Relaxed structures from a DFT study of an N vacancy near the interface of Al2SiO5 on GaN(0001)

They can include metastable forms and reference structures, such as a clean host or a free molecule. Learned potentials proposed many of the starting structures, and made any amorphous part.

A periodic cell (Al30Ga75H4N74O76Si15, charge -1), relaxed in r2SCAN:
274
Lattice="11.4785 0 0 -0.4415 11.47 0 0.5053 -0.5656 23.5528" pbc="T T T"
N 3.6 0.95 0.012
N 7.247 8.629 0.045
N 1.006 10.158 0.034
N 0.47 1.679 0.051
N 2.705 3.995 0.072
N 8.087 5.579 0.076
N 10.294 7.87 0.071
N 9.395 10.888 0.083
Ga 8.472 0.741 0.508
Ga 5.405 1.52 0.475
Ga 7.584 3.758 0.549
Ga 4.517 4.542 0.577
Ga 1.425 5.321 0.632
Ga 9.887 6.028 0.622
Ga 6.705 6.85 0.633
Ga 3.648 7.56 0.551
Ga 5.855 9.852 0.572
Ga 2.83 10.579 0.586
Ga 2.246 2.221 0.666
Ga 10.696 3.021 0.654
Ga 0.597 8.36 0.671
Ga 8.943 9.101 0.738
Ga -0.316 11.396 0.729
N 5.438 1.477 2.438
N 8.494 0.702 2.486
N 7.619 3.768 2.51
N 4.521 4.528 2.542
N 3.624 7.596 2.541
N 5.851 9.901 2.533
N 2.775 10.655 2.536
N 2.287 2.232 2.577
N 10.701 2.998 2.595
N 1.433 5.325 2.577
N 9.841 6.064 2.575
N 6.733 6.837 2.587
N 0.577 8.369 2.602
N -0.321 11.39 2.644
N 8.954 9.12 2.652
Ga 3.67 0.982 3.129
Ga 6.731 0.205 3.172
Ga 8.922 2.485 3.181
Ga 5.85 3.259 3.152
Ga 2.759 4.025 3.186
Ga 11.153 4.786 3.224
Ga 8.059 5.552 3.191
Ga 4.952 6.319 3.182
Ga 1.893 7.088 3.246
Ga 10.289 7.843 3.249
Ga 7.159 8.621 3.231
Ga 4.078 9.382 3.207
Ga 0.543 1.715 3.253
Ga 1.047 10.148 3.277
Ga 9.377 10.913 3.25
N 3.684 1.071 5.028
N 6.741 0.19 5.129
N 8.936 2.47 5.134
N 5.865 3.281 5.103
N 2.75 4.035 5.136
N 8.062 5.552 5.145
N 4.947 6.328 5.134
N 0.553 1.698 5.194
N 11.15 4.767 5.167
N 1.872 7.082 5.183
N 10.283 7.852 5.19
N 7.151 8.623 5.182
N 4.047 9.407 5.167
N 1.068 10.155 5.227
N 9.404 10.898 5.195
Ga 5.429 1.499 5.742
Ga 8.504 0.688 5.806
Ga 2.328 2.248 5.776
Ga 10.703 2.975 5.795
Ga 7.62 3.757 5.769
Ga 4.52 4.537 5.764
Ga 1.438 5.293 5.804
Ga 9.833 6.054 5.791
Ga 6.711 6.819 5.78
Ga 3.637 7.611 5.814
Ga 8.929 9.111 5.82
Ga 5.796 9.886 5.833
Ga 0.152 -0.1 5.879
Ga 0.579 8.373 5.854
Ga 2.835 10.825 5.918
N 5.429 1.475 7.685
N 2.304 2.205 7.743
N 10.704 2.932 7.743
N 7.613 3.723 7.72
N 4.508 4.502 7.715
N 1.43 5.237 7.748
N 9.825 6.011 7.732
N 6.697 6.79 7.729
N 0.203 -0.189 7.846
N 8.521 0.645 7.754
N 3.619 7.517 7.751
N 0.53 8.286 7.79
N 8.897 9.078 7.771
N 5.69 9.853 7.789
Ga 3.627 0.775 8.121
Ga 6.703 0.166 8.334
Ga 5.824 3.235 8.347
Ga 8.045 5.523 8.313
Ga 0.55 1.64 8.387
Ga 8.936 2.443 8.373
Ga 2.762 3.973 8.382
Ga 11.149 4.723 8.359
Ga 4.935 6.27 8.403
Ga 1.865 7.013 8.407
Ga 10.25 7.802 8.383
Ga 7.088 8.59 8.374
Ga 9.407 10.832 8.442
Ga 3.795 9.303 8.544
Ga 1.209 9.979 8.591
N 3.626 0.816 10.242
N 8.064 5.519 10.242
N 6.707 0.194 10.259
N 8.944 2.461 10.337
N 5.808 3.229 10.295
N 11.163 4.719 10.315
N 10.3 7.777 10.331
N 7.139 8.541 10.312
N 0.497 1.648 10.357
N 2.742 3.95 10.354
N 4.933 6.219 10.366
N 1.892 7.007 10.354
N 9.303 10.827 10.422
N 4.084 9.237 10.49
N 0.95 10.117 10.643
Ga 2.309 2.118 10.817
Ga 7.588 3.76 10.844
Ga 5.363 1.417 10.867
Ga 9.823 6.001 10.857
Ga 6.709 6.753 10.889
Ga 5.843 9.855 10.91
Ga 8.426 0.683 10.958
Ga 10.702 2.964 10.968
Ga 4.496 4.463 11.031
Ga 1.436 5.242 10.964
Ga 0.575 8.266 11.004
Ga 8.901 8.989 11.019
Ga 11.477 -0.105 11.078
Ga 2.81 10.551 11.142
Ga 3.643 7.469 11.155
H 8.987 8.632 12.505
O 6.056 10.352 12.61
O 2.25 2.026 12.705
O 7.548 3.813 12.697
O 9.783 5.641 12.711
O 6.836 6.397 12.682
O 8.333 1.078 12.832
O 5.421 1.787 12.752
O 0.993 8.093 12.824
O 11.069 0.365 12.925
O 11.104 3.13 12.883
O 4.15 4.146 12.909
O 1.19 5.409 12.874
O 3.581 7.022 12.937
O 3.346 10.498 12.914
Al 7.072 2.237 13.382
Al 0.628 1.753 13.495
Al 11.138 4.801 13.486
Al 8.174 5.407 13.501
Al 3.858 2.232 13.586
Al 2.123 6.652 13.793
Al 9.495 0.196 13.891
O 8.148 10.098 14.043
Si 6.46 10.079 14.104
Si 0.567 8.803 14.223
Al 6.347 7.042 14.281
Si 4.263 4.771 14.434
O 1.35 10.194 14.44
Si 2.879 10.818 14.399
O 10.505 8.876 14.489
O 8.124 7.033 14.622
O 5.942 8.651 14.631
O 3.446 0.92 14.692
O 5.547 5.601 14.847
O 8.716 4.472 14.896
Al 8.84 8.628 14.851
O 7.066 2.397 15.057
O 4.087 3.254 15.124
O 2.933 5.502 15.109
O 1.16 7.535 15.143
O 6.47 -0.28 15.165
O 0.792 1.71 15.174
O 11.178 5.235 15.264
O 9.715 0.766 15.474
O 3.553 10.289 15.861
Si 9.747 4.755 16.025
O 8.64 9.216 16.435
Al 0.087 6.744 16.461
Al 1.054 0.819 16.568
Si 6.655 2.444 16.559
Al 5.609 -0.367 16.654
Al 3.613 2.389 16.718
O 5.295 1.522 16.842
O 10.095 3.365 16.849
O 1.762 3.504 16.946
O 0.747 10.57 16.872
Al 9.484 1.398 17.011
Al 2.771 5.038 16.955
O 9.694 6.112 16.959
O 6.592 3.898 17.206
O 2.672 0.977 17.318
O 1.455 6.163 17.442
O 11.155 8.136 17.446
Al 2.654 10.644 17.408
O 7.762 1.618 17.512
Al 11.71 3.245 17.69
O 3.992 3.879 17.74
O 3.886 6.622 17.688
O 6.709 6.791 17.729
Si 8.148 9.707 17.836
O 6.534 10.139 17.758
O 11.306 1.397 17.877
Si 0.386 9.426 17.983
O 9.36 -0.271 18.237
Al 8.428 6.747 18.229
O 2.023 9.062 18.2
O 4.211 10.817 18.227
Al 2.405 7.325 18.449
Si 5.316 6.907 18.517
Al 5.546 4.087 18.582
O 8.433 8.453 18.837
O 11.315 4.119 19.138
Al 5.448 10.07 19.217
O 11.242 10.211 19.215
Al 10.745 0.164 19.25
O 8.825 5.32 19.273
O 4.97 8.314 19.272
Al 7.543 1.742 19.375
O 9.171 2.552 19.412
O 5.374 5.591 19.542
O 6.207 2.835 19.63
Si 9.763 4.096 19.648
O 7.1 0.096 19.963
O 2.066 6.982 20.06
O 10.685 0.916 20.901
O 5.365 10.033 21.077
O 1.751 -0.356 21.291
O 7.679 2.001 21.329
O 1.423 2.584 21.302
O 10.129 3.816 21.276
O 2.327 4.747 21.302
O 9.395 7.317 21.305
O 6.365 7.511 21.34
O 8.057 9.869 21.333
O 4.619 2.646 21.402
O 2.939 9.064 21.356
Al 9.444 2.151 21.549
Si 6.253 2.961 21.505
O 6.715 4.503 21.487
Al 5.679 5.892 21.506
O 0.273 6.035 21.47
Si 2.431 6.374 21.5
O 4.062 6.695 21.497
Al 4.617 8.452 21.531
O 0.241 8.662 21.451
Si 6.77 10.814 21.473
Al 0.463 4.249 21.578
Al 7.939 8.154 21.698
Al 0.836 1.005 21.752
Al 3.057 3.229 21.783
Si 1.528 9.609 21.814
Si 10.88 7.332 21.867
H 4.054 0.379 22.544
H 8.554 5.032 22.609
H 9.908 10.242 22.618
N 7.195 -0.323 23.242
N 9.475 1.95 23.435
N 6.327 2.721 23.401
N 2.322 6.548 23.369
N 11.698 4.187 23.514
N 5.485 5.742 23.526
N 4.641 8.758 23.488

A periodic cell (Al30Ga75H4N74O76Si15, net moment 1 μB), relaxed in r2SCAN:
274
Lattice="11.4785 0 0 -0.4415 11.47 0 0.5053 -0.5656 23.5528" pbc="T T T"
N 3.579 0.921 0.026
N 7.226 8.603 0.044
N 0.984 10.131 0.032
N 0.463 1.665 0.053
N 2.689 3.96 0.084
N 8.064 5.55 0.078
N 10.271 7.842 0.055
N 9.368 10.869 0.067
Ga 8.449 0.724 0.498
Ga 5.374 1.493 0.501
Ga 3.63 7.532 0.539
Ga 10.679 3.003 0.645
Ga 7.562 3.731 0.552
Ga 4.499 4.515 0.587
Ga 1.411 5.291 0.63
Ga 9.867 6 0.606
Ga 6.686 6.823 0.627
Ga 0.576 8.321 0.642
Ga 5.837 9.83 0.565
Ga 2.809 10.551 0.58
Ga 2.237 2.189 0.688
Ga 8.927 9.078 0.717
Ga -0.345 11.38 0.7
N 8.459 0.688 2.478
N 5.383 1.443 2.483
N 7.588 3.737 2.519
N 3.609 7.563 2.537
N 5.832 9.879 2.533
N 2.741 10.613 2.543
N 2.288 2.186 2.614
N 10.683 2.978 2.591
N 4.501 4.499 2.559
N 1.424 5.287 2.583
N 9.816 6.031 2.565
N 6.712 6.807 2.585
N 0.55 8.314 2.571
N 8.936 9.096 2.633
N -0.365 11.383 2.614
Ga 6.705 0.187 3.17
Ga 3.632 0.912 3.198
Ga 0.522 1.698 3.246
Ga 8.904 2.467 3.174
Ga 5.823 3.226 3.168
Ga 2.744 3.988 3.204
Ga 11.137 4.765 3.214
Ga 8.036 5.522 3.183
Ga 4.936 6.29 3.181
Ga 1.879 7.056 3.231
Ga 10.262 7.809 3.223
Ga 7.144 8.592 3.204
Ga 4.061 9.345 3.181
Ga 0.976 10.105 3.189
Ga 9.337 10.896 3.215
N 6.714 0.187 5.13
N 8.923 2.466 5.131
N 5.824 3.227 5.129
N 8.038 5.523 5.142
N 4.934 6.301 5.145
N 0.917 10.098 5.117
N 3.619 0.904 5.167
N 0.539 1.693 5.192
N 2.742 3.973 5.166
N 11.144 4.759 5.16
N 1.87 7.056 5.179
N 10.25 7.819 5.169
N 7.141 8.597 5.156
N 4.043 9.373 5.159
N 9.345 10.891 5.16
Ga 11.553 -0.09 5.807
Ga 8.476 0.693 5.792
Ga 5.381 1.448 5.783
Ga 2.316 2.187 5.832
Ga 10.69 2.976 5.786
Ga 7.592 3.734 5.769
Ga 4.506 4.514 5.779
Ga 1.436 5.264 5.798
Ga 9.811 6.03 5.775
Ga 6.702 6.803 5.771
Ga 3.636 7.589 5.813
Ga 0.54 8.326 5.804
Ga 8.914 9.099 5.787
Ga 5.816 9.876 5.788
Ga 2.654 10.597 5.822
N 8.519 0.695 7.742
N 5.399 1.466 7.728
N 10.722 2.979 7.738
N 7.61 3.736 7.723
N 4.509 4.536 7.733
N 1.463 5.264 7.747
N 9.843 6.04 7.718
N 6.709 6.805 7.723
N 8.939 9.097 7.741
N 5.853 9.886 7.738
N 11.573 -0.091 7.772
N 2.36 2.13 7.806
N 3.653 7.655 7.764
N 0.584 8.353 7.758
Ga 6.741 0.21 8.348
Ga 8.059 5.539 8.309
Ga 1.064 10.162 8.349
Ga 0.55 1.691 8.392
Ga 8.955 2.481 8.372
Ga 5.825 3.259 8.366
Ga 2.776 3.973 8.4
Ga 11.17 4.765 8.358
Ga 4.942 6.319 8.409
Ga 1.913 7.064 8.389
Ga 10.284 7.831 8.355
Ga 7.165 8.585 8.365
Ga 9.364 10.866 8.422
Ga 3.711 0.781 8.464
Ga 4.089 9.452 8.486
N 8.087 5.557 10.236
N 6.737 0.234 10.271
N 8.966 2.498 10.334
N 5.829 3.27 10.314
N 11.182 4.762 10.31
N 1.915 7.057 10.321
N 10.324 7.821 10.288
N 7.162 8.577 10.308
N 3.659 0.921 10.44
N 0.521 1.7 10.357
N 2.755 4.008 10.368
N 4.949 6.266 10.366
N 4.099 9.295 10.432
N 1.028 10.185 10.415
N 9.334 10.86 10.402
Ga 2.303 2.211 10.896
Ga 7.614 3.801 10.851
Ga 9.847 6.05 10.852
Ga 6.729 6.785 10.891
Ga 0.604 8.344 10.905
Ga 5.874 9.895 10.919
Ga 11.521 -0.064 11.023
Ga 8.466 0.721 10.963
Ga 5.432 1.471 10.954
Ga 10.715 3.011 10.977
Ga 4.515 4.511 11.049
Ga 1.446 5.308 10.96
Ga 8.933 9.021 11.006
Ga 3.651 7.522 11.131
Ga 2.838 10.591 11.143
H 9.046 8.655 12.485
O 6.022 10.395 12.62
O 7.588 3.837 12.7
O 9.802 5.686 12.699
O 6.844 6.408 12.678
O 0.942 8.242 12.719
O 8.377 1.095 12.833
O 5.479 1.824 12.813
O 2.245 2.103 12.761
O 11.114 0.368 12.893
O 11.112 3.163 12.886
O 4.176 4.167 12.922
O 1.192 5.468 12.865
O 3.575 7.075 12.908
O 3.313 10.415 12.91
Al 7.138 2.268 13.415
Al 0.627 1.781 13.516
Al 11.145 4.84 13.489
Al 8.201 5.437 13.503
Al 3.882 2.237 13.607
Al 2.177 6.633 13.816
Al 9.53 0.181 13.878
O 8.154 10.096 14.007
Si 6.466 10.094 14.103
Si 0.557 8.833 14.167
Al 6.358 7.05 14.281
Si 2.877 10.793 14.398
Si 4.297 4.76 14.457
O 10.504 8.882 14.496
O 1.336 10.214 14.466
O 8.134 7.04 14.616
O 5.947 8.66 14.609
O 3.474 0.894 14.653
O 8.766 4.484 14.875
O 5.573 5.605 14.856
Al 8.842 8.637 14.851
O 7.133 2.407 15.087
O 4.109 3.247 15.141
O 2.963 5.502 15.113
O 1.165 7.542 15.055
O 6.496 -0.277 15.18
O 0.795 1.736 15.191
O 11.199 5.256 15.267
O 9.743 0.751 15.462
O 3.561 10.281 15.861
Si 9.768 4.763 16.033
Al 0.103 6.77 16.419
O 8.611 9.237 16.419
Al 1.073 0.846 16.582
Si 6.687 2.443 16.579
Al 5.619 -0.373 16.66
O 5.321 1.524 16.845
Al 3.653 2.4 16.75
O 10.106 3.378 16.863
O 0.768 10.601 16.894
Al 9.498 1.363 17.007
O 1.76 3.528 16.985
Al 2.777 5.048 16.978
O 9.695 6.121 16.959
O 6.616 3.897 17.224
O 2.7 0.995 17.309
O 1.463 6.199 17.413
O 11.16 8.167 17.382
Al 2.658 10.651 17.406
O 7.784 1.608 17.529
Al 11.707 3.255 17.722
O 4.013 3.89 17.747
O 3.889 6.616 17.697
O 6.707 6.792 17.732
Si 8.142 9.704 17.835
O 6.528 10.132 17.766
O 11.307 1.399 17.889
Si 0.39 9.434 17.972
O 9.365 -0.277 18.231
Al 8.429 6.74 18.227
O 2.024 9.065 18.201
O 4.211 10.821 18.229
Si 5.318 6.904 18.526
Al 2.41 7.335 18.45
Al 5.566 4.085 18.596
O 8.444 8.449 18.827
O 11.309 4.108 19.185
Al 5.44 10.069 19.226
O 11.232 10.191 19.214
Al 10.746 0.151 19.256
O 8.813 5.312 19.273
O 4.96 8.309 19.282
Al 7.535 1.723 19.387
O 9.155 2.545 19.454
O 6.195 2.813 19.637
O 5.383 5.587 19.55
Si 9.745 4.092 19.672
O 7.088 0.074 19.965
O 2.06 6.956 20.05
O 10.673 0.9 20.907
O 5.343 10.025 21.088
O 1.736 -0.376 21.294
O 7.654 1.964 21.347
O 1.41 2.563 21.298
O 10.102 3.814 21.301
O 2.322 4.72 21.302
O 9.376 7.298 21.293
O 6.348 7.491 21.343
O 8.034 9.853 21.345
O 4.602 2.603 21.413
O 0.224 8.64 21.444
O 2.921 9.039 21.356
Al 9.425 2.139 21.542
Si 6.232 2.926 21.516
O 6.691 4.47 21.501
Al 5.666 5.869 21.506
O 0.267 6.016 21.462
Si 2.419 6.347 21.492
O 4.049 6.675 21.497
Al 4.603 8.432 21.523
Si 6.749 10.802 21.483
Al 0.451 4.228 21.558
Al 7.922 8.135 21.695
Al 0.825 0.988 21.753
Al 3.043 3.199 21.79
Si 1.511 9.586 21.808
Si 10.863 7.309 21.851
H 4.039 0.361 22.558
H 8.529 4.996 22.611
H 9.87 10.226 22.601
N 7.169 -0.344 23.257
N 9.458 1.931 23.435
N 6.305 2.688 23.422
N 2.309 6.516 23.363
N 11.687 4.166 23.508
N 5.466 5.713 23.53
N 4.622 8.733 23.49

A periodic cell (Al30Ga75H4N74O76Si15, charge +1), relaxed in r2SCAN:
274
Lattice="11.4785 0 0 -0.4415 11.47 0 0.5053 -0.5656 23.5528" pbc="T T T"
N 3.588 0.928 0.033
N 7.24 8.61 0.043
N 0.996 10.139 0.043
N 0.468 1.668 0.061
N 2.697 3.968 0.085
N 8.075 5.558 0.078
N 10.284 7.85 0.065
N 9.382 10.876 0.079
Ga 8.46 0.73 0.493
Ga 5.388 1.5 0.489
Ga 7.571 3.738 0.545
Ga 3.639 7.535 0.526
Ga 10.685 3.01 0.642
Ga 4.508 4.519 0.577
Ga 1.417 5.298 0.624
Ga 9.877 6.008 0.605
Ga 6.697 6.831 0.619
Ga 5.852 9.838 0.553
Ga 2.82 10.556 0.579
Ga 2.242 2.199 0.681
Ga 0.586 8.333 0.651
Ga 8.938 9.084 0.719
Ga -0.331 11.384 0.712
N 8.473 0.691 2.481
N 5.401 1.45 2.479
N 7.599 3.744 2.517
N 3.617 7.562 2.536
N 5.851 9.884 2.53
N 2.292 2.197 2.613
N 10.69 2.983 2.593
N 4.51 4.501 2.554
N 1.427 5.298 2.582
N 9.827 6.043 2.57
N 6.724 6.813 2.583
N 0.563 8.335 2.592
N 8.949 9.103 2.641
N 2.76 10.621 2.56
N -0.344 11.382 2.637
Ga 4.088 9.337 3.147
Ga 6.72 0.191 3.163
Ga 3.649 0.937 3.166
Ga 0.527 1.707 3.243
Ga 8.911 2.472 3.168
Ga 5.836 3.235 3.158
Ga 2.751 4.003 3.188
Ga 11.143 4.77 3.209
Ga 8.048 5.529 3.177
Ga 4.949 6.289 3.165
Ga 1.885 7.061 3.228
Ga 10.274 7.817 3.228
Ga 7.16 8.594 3.199
Ga 0.999 10.116 3.213
Ga 9.35 10.901 3.22
N 6.723 0.185 5.132
N 8.924 2.467 5.13
N 5.832 3.232 5.125
N 8.049 5.528 5.141
N 4.946 6.295 5.133
N 4.077 9.351 5.147
N 3.635 0.944 5.154
N 0.538 1.698 5.194
N 2.743 3.99 5.154
N 11.144 4.763 5.16
N 1.87 7.064 5.181
N 10.274 7.835 5.182
N 7.157 8.597 5.159
N 0.993 10.126 5.194
N 9.37 10.893 5.172
Ga 2.765 10.631 5.682
Ga 11.57 -0.079 5.827
Ga 8.488 0.695 5.789
Ga 5.403 1.461 5.775
Ga 2.302 2.219 5.807
Ga 10.684 2.983 5.783
Ga 7.598 3.74 5.763
Ga 4.51 4.513 5.766
Ga 1.43 5.27 5.792
Ga 9.818 6.039 5.774
Ga 6.71 6.801 5.763
Ga 3.641 7.561 5.79
Ga 0.559 8.337 5.826
Ga 8.927 9.102 5.791
Ga 5.841 9.873 5.782
N 8.5 0.687 7.742
N 5.356 1.438 7.725
N 10.693 2.979 7.736
N 7.59 3.728 7.72
N 4.496 4.516 7.723
N 1.437 5.27 7.743
N 9.834 6.046 7.72
N 6.699 6.8 7.718
N 3.635 7.584 7.741
N 8.925 9.099 7.748
N 5.805 9.877 7.74
N 11.584 -0.097 7.794
N 2.306 2.177 7.779
N 0.59 8.381 7.784
Ga 6.719 0.202 8.347
Ga 8.049 5.533 8.309
Ga 3.617 0.871 8.405
Ga 0.514 1.703 8.399
Ga 8.932 2.477 8.377
Ga 5.808 3.245 8.364
Ga 2.755 3.998 8.399
Ga 11.149 4.761 8.362
Ga 4.946 6.279 8.406
Ga 1.886 7.05 8.399
Ga 10.271 7.83 8.367
Ga 7.153 8.575 8.365
Ga 9.347 10.866 8.432
Ga 4.089 9.311 8.45
Ga 0.992 10.149 8.498
N 8.068 5.548 10.233
N 6.711 0.227 10.264
N 8.945 2.491 10.336
N 5.805 3.262 10.307
N 11.164 4.755 10.31
N 1.892 7.048 10.326
N 10.303 7.814 10.298
N 7.137 8.569 10.3
N 3.63 0.893 10.37
N 0.496 1.692 10.357
N 2.739 3.999 10.364
N 4.932 6.26 10.361
N 4.063 9.304 10.379
N 9.308 10.855 10.406
N 0.983 10.17 10.489
Ga 5.401 1.463 10.934
Ga 2.28 2.2 10.885
Ga 7.592 3.794 10.854
Ga 9.826 6.038 10.858
Ga 6.714 6.777 10.897
Ga 5.851 9.889 10.904
Ga 8.438 0.716 10.97
Ga 10.693 3.009 10.987
Ga 1.427 5.293 10.973
Ga 0.574 8.312 10.95
Ga 8.906 9.016 11.012
Ga 11.478 -0.058 11.06
Ga 4.497 4.505 11.058
Ga 3.629 7.513 11.123
Ga 2.811 10.586 11.146
H 9.011 8.649 12.488
O 6.005 10.359 12.607
O 2.234 2.078 12.741
O 7.563 3.83 12.7
O 9.787 5.675 12.7
O 6.832 6.406 12.679
O 0.947 8.194 12.75
O 8.346 1.085 12.833
O 5.447 1.812 12.789
O 11.085 0.372 12.905
O 11.102 3.158 12.884
O 4.155 4.16 12.921
O 1.18 5.455 12.869
O 3.56 7.077 12.896
O 3.308 10.4 12.894
Al 7.105 2.26 13.411
Al 0.615 1.778 13.521
Al 11.13 4.833 13.501
Al 8.186 5.429 13.512
Al 3.862 2.232 13.609
Al 2.156 6.645 13.811
Al 9.5 0.18 13.893
O 8.132 10.09 14.012
Si 6.444 10.082 14.099
Si 0.543 8.823 14.185
Al 6.345 7.043 14.289
O 1.325 10.208 14.442
Si 2.869 10.781 14.388
Si 4.279 4.756 14.459
O 10.484 8.885 14.475
O 3.461 0.879 14.633
O 8.121 7.033 14.619
O 5.929 8.652 14.617
O 5.564 5.591 14.848
O 8.769 4.472 14.872
Al 8.828 8.632 14.859
O 7.101 2.411 15.079
O 4.083 3.243 15.14
O 2.953 5.511 15.109
O 1.152 7.542 15.079
O 6.468 -0.275 15.157
O 0.793 1.739 15.192
O 11.196 5.25 15.274
O 9.729 0.763 15.466
O 3.549 10.271 15.849
Si 9.763 4.759 16.038
Al 0.092 6.762 16.44
O 8.617 9.237 16.426
Al 1.065 0.84 16.58
Si 6.674 2.449 16.578
Al 5.612 -0.366 16.654
O 5.308 1.531 16.846
Al 3.632 2.413 16.768
O 10.107 3.376 16.87
O 0.757 10.592 16.88
Al 9.495 1.375 17.014
O 1.772 3.523 16.989
Al 2.778 5.058 16.983
O 9.689 6.12 16.958
O 6.615 3.904 17.22
O 2.692 0.989 17.303
O 1.459 6.195 17.425
O 11.151 8.163 17.398
Al 2.653 10.646 17.398
O 7.777 1.615 17.524
Al 11.714 3.254 17.724
O 3.888 6.626 17.698
O 6.704 6.798 17.732
O 4.016 3.903 17.752
Si 8.139 9.711 17.838
O 6.526 10.14 17.758
O 11.308 1.401 17.889
Si 0.384 9.435 17.974
O 9.364 -0.27 18.234
Al 8.425 6.747 18.23
O 2.018 9.068 18.199
O 4.207 10.818 18.218
Si 5.317 6.914 18.527
Al 2.407 7.341 18.453
Al 5.571 4.097 18.596
O 8.434 8.456 18.834
O 11.314 4.112 19.185
Al 5.439 10.078 19.221
O 11.237 10.2 19.216
Al 10.746 0.156 19.257
O 8.816 5.319 19.274
O 4.961 8.316 19.292
Al 7.537 1.728 19.381
O 9.159 2.549 19.453
O 6.201 2.824 19.638
O 5.385 5.597 19.554
Si 9.749 4.098 19.67
O 7.091 0.08 19.958
O 2.066 6.97 20.056
O 10.679 0.905 20.909
O 5.35 10.033 21.089
O 1.747 -0.368 21.304
O 7.659 1.965 21.347
O 1.415 2.569 21.305
O 10.107 3.821 21.3
O 2.329 4.727 21.305
O 9.389 7.302 21.3
O 6.357 7.499 21.347
O 8.045 9.864 21.347
O 4.61 2.606 21.417
O 2.931 9.048 21.368
Al 9.431 2.144 21.537
Si 6.24 2.933 21.508
O 6.699 4.476 21.503
Al 5.673 5.875 21.499
O 0.282 6.026 21.472
Si 2.422 6.355 21.494
O 4.054 6.681 21.508
Al 4.612 8.438 21.514
O 0.232 8.652 21.456
Si 6.757 10.81 21.477
Al 0.457 4.233 21.554
Al 7.933 8.144 21.687
Al 0.829 0.993 21.756
Al 3.05 3.205 21.787
Si 1.52 9.595 21.814
Si 10.874 7.318 21.857
H 4.044 0.365 22.564
H 8.545 5.004 22.61
H 9.893 10.232 22.612
N 7.18 -0.339 23.257
N 9.465 1.937 23.434
N 6.315 2.695 23.421
N 2.315 6.524 23.372
N 11.693 4.172 23.509
N 5.477 5.718 23.532
N 4.633 8.74 23.497
